DFT results

* Zr9Ni2P4 (space group P4/mbm): r²SCAN maximum phonon frequency 351 cm⁻¹, average phonon frequency 197 cm⁻¹, Debye temperature from the mean phonon frequency 378 K, largest phonon band gap 62 cm⁻¹, zero-point energy 36.6 meV per atom, specific heat at constant volume at 298 K 0.324 J/g·K
* orthorhombic barium plutonate: r²SCAN theoretical band gap 0.78 eV
* InAlSb2 (space group I-42d): r²SCAN+rVV10 298 K rms displacement ⟨u_c²⟩^(1/2) of indium atoms 0.120 Å, u_rms,⊥c(In, 298 K) 0.118 Å, 298 K rms displacement ⟨u_c²⟩^(1/2) of aluminum atoms 0.109 Å, u_rms,⊥c(Al, 298 K) 0.112 Å, 298 K rms displacement ⟨u_c²⟩^(1/2) of antimony atoms 0.106 Å, u_rms,⊥c(Sb, 298 K) 0.107 Å
* Na10SrSn12 (space group I-43m), at T = 300 K: r²SCAN frequency below which phonons contribute 50% of κ_L 18 cm⁻¹, frequency below which phonons contribute 90% of κ_L 57 cm⁻¹
* VNiSi (space group Pnma): r²SCAN (remark: without LO-TO splitting) highest optical phonon frequency at Γ 434 cm⁻¹
* ZnAlAsS (space group R3m), XPS As 3d signal, reference: arsenic, in space group 166: r²SCAN binding energy relative to the valence band maximum 39.79 eV, core-level binding energy shift -1.91 eV, ΔBE (initial-state contribution) -2.61 eV, core-hole screening contribution to the binding energy shift 0.70 eV
* CuMnIn4S8 (space group R3m), at 600 K: r²SCAN (remark: metallic, and in good metals electrons carry most of the heat; the lattice part leaves out scattering by electrons, so may be too high) lattice thermal conductivity κ_L 1.7 W/m·K, isotopically pure lattice thermal conductivity 1.7 W/m·K, lattice thermal conductivity of a polycrystal with 100 nm grains 1.3 W/m·K, thermal diffusivity α (lattice only) 0.90 mm²/s, constant-volume volumetric heat capacity ρc_v 1.90 MJ/(m³ K), anharmonic linewidth/frequency (heat-capacity-weighted, %) 6.7
* ferric molybdate (Fe2Mo3O12) (space group Pbcn): r²SCAN+U specific heat at constant volume at 298 K 0.531 J/g·K